First-principles data

r2SCAN+U and HSE06 predicts that CrP2O7 [P21] (remark: signs depend on the cell's orientation) has a piezoelectric strain tensor component d14 of -0.7 pC/N, a piezoelectric strain tensor component d16 of -4.1 pC/N, a piezoelectric strain tensor component d21 of 0.0 pC/N, a piezoelectric strain tensor component d22 of -3.0 pC/N, a piezoelectric strain tensor component d23 of 5.5 pC/N and a piezoelectric strain tensor component d25 of 2.3 pC/N. r2SCAN and r2SCAN+rVV10 predicts that BiAsS₃ [Pnma, No. 62] has a maximum polar-mode LO frequency ωLO of 339 1/cm. r²SCAN predicts that KSr4(BO3)3 [Ama2] has an rms displacement of K along the a axis at 298 K of 0.122 Å, a b-axis RMS displacement of K at 298 K of 0.133 Å, a u_rms of K along c at 298 K of 0.152 Å, an rms displacement of Sr along the a axis at 298 K of 0.089 Å, a b-axis RMS displacement of Sr at 298 K of 0.082 Å and a u_rms of Sr along c at 298 K of 0.073 Å. r2SCAN+SOC gives electrons in the conduction band of arsenopyrite-type RhSb₂ (remark: The undoped crystal's own electrons and holes change the coefficient by 10 μV/K or more up to 10¹⁹ per cm³ at 300 K, up to 10²⁰ at 600 K and up to 10²⁰ at 900 K, and the second set's often at heavier doping and lower temperature too. Those values hang on the gap, and on giving electrons and holes the same relaxation time. HSE06 gives these bands a gap of 0.14 eV) a Seebeck coefficient at 900 K and a carrier concentration of 1e+18 cm⁻³ of -6 μV/K, a Seebeck coefficient at 900 K and a carrier concentration of 1e+19 cm⁻³ of -17 μV/K, a Seebeck coefficient at 900 K and a carrier concentration of 1e+20 cm⁻³ of -108 μV/K and a Seebeck coefficient at 900 K and a carrier concentration of 1e+21 cm⁻³ of -148 μV/K.